r2SCAN+SOC run on La5Ag4Sn (P4/mmm) (remark: doubtful: it includes the strain energy of another functional's geometry) finished: energy of formation = -0.37 eV per atom
DFT (LDA) run on In5PAsSb3 (Imm2) (remark: doubtful: it includes the strain energy of another functional's geometry) finished: energy of formation = -0.11 eV per atom
DFT (r2SCAN) run on Co2SnGe (P2_1/c) finished: energy of formation = 0.03 eV per atom
DFT-PBEsol run on Cd4ZnO5 (R3m) finished: energy of formation = -1.06 eV per atom
PET-OMAD-S (machine-learned potential) run on AlGaPSb (Pm) finished: energy of formation = -0.24 eV per atom
DFT-PBEsol run on Sr4SbAsBr2 (P21/m) finished: energy of formation = -1.58 eV per atom
DFT-PBEsol run on BaAu2Si (I4_1/amd) finished: energy of formation = -0.49 eV per atom
vdW-DF-cx run on YCu4Zn2 (I4/mmm) (remark: doubtful: it includes the strain energy of another functional's geometry) finished: energy of formation = -0.24 eV per atom